| Formula | System | Method | Remark | Result |
|---|---|---|---|---|
| a-Al2O3 with an OH site density of 7.2 sites/nm² | reaction [C2F3O2]* + MoO2Cl2 → Cl* + [C2F3O2]MoO2Cl* at a full inhibitor layer of CF3COOH (bound by CF3COOH + OH* → C2O2F3* + H2O; 3.6 per nm²), 1.11 nm² periodic slab model | r²SCAN+rVV10 | one patch of a glass that a learned potential made; the slab has a lower form | reacting Mo-O distance at the transition state 2.26 Å; reacting Cl-Al distance at the transition state 2.42 Å; reacting Mo-Cl distance at the transition state 2.55 Å; reacting O-Al distance at the transition state 2.36 Å |
| methylated amorphous SiO2 (a model of SiOCH), with 2.8 Si-CH3 and 1.4 OH per nm² | reaction [C2H3O2]* + MoO2Cl2 → Cl* + [C2H3O2]MoO2Cl at a full inhibitor layer of acetic acid (bound by AcOH + OH* → C2H3O2* + H2O; 0.7 per nm²), 1.45 nm² cell | r²SCAN+rVV10 | an unconfirmed saddle; one patch of a glass that a learned potential made; the slab may have a lower form | reacting Mo-O distance at the transition state 1.95 Å; reacting Cl-Si distance at the transition state 2.20 Å; reacting Mo-Cl distance at the transition state 2.92 Å; reacting O-Si distance at the transition state 3.26 Å |
| amorphous Si3N4 with 4.3 NH2 and 4.3 NH per 100 Å² of surface | reaction [C5HF6O2]* + Mo(CO)6 → [C5HF6O2]Mo(CO)5* + CO at a full inhibitor layer of hexafluoroacetylacetone (enol) (bound by Hhfac + NH2* → C5HO2F6* + NH3; 1.7 per nm²), less one molecule per cell,, 1.16 nm² periodic slab model | r²SCAN+rVV10 | one patch of a glass that a learned potential made; the slab has a lower form | reacting Mo-O distance at the transition state 2.73 Å; reacting Mo-C distance at the transition state 3.12 Å |